Simulation summary

| Formula | System | Functional | Remark | Zr 3d chemical shift with respect to ZrF₄ vapour (solid's binding energy from the Fermi level, vapour's from the vacuum level) [eV] |
|---|---|---|---|---|
| stack of ZrO₂ (monoclinic, (010) orientation) between TiN(001) electrodes with its oxygen content raised by 5.5 atoms/nm² | Zr atom (bonded to 6 O at 2.04 to 2.26 Å and 1 F at 2.21 Å; bonded to the added F; 3.4 Å into the monoclinic ZrO2(010) from the electrode's outer plane) at interstitial F (2.1 Å into the monoclinic ZrO2(010) from the electrode's outer plane) in a stack | r²SCAN ΔSCF | atoms' shifts narrowly missed their lab check; one small model of the interface; includes a wider rearrangement of the stack; a final state screened by an electron from the metal, up to 1 eV under the poorly screened one; the oxide's binding energies are probably too high | -9.20 |
| orthorhombic Hf₀.₅Zr₀.₅O₂ film between (001)-oriented tungsten electrodes | Zr atom (bonded to 6 O at 2.07 to 2.53 Å and 1 H at 2.31 Å; bonded to the added H; 2.5 Å into the orthorhombic Hf0.5Zr0.5O2 from the electrode's outer plane that the polarization points away from) at interstitial H (1.5 Å into the orthorhombic Hf0.5Zr0.5O2 from the electrode's outer plane that the polarization points away from) in a stack | LAK ΔSCF on r²SCAN geometries | atoms' shifts narrowly missed their lab check; one small model of the interface; a final state screened by an electron from the metal, up to 1 eV under the poorly screened one; the oxide's binding energies are probably too high | -9.69 |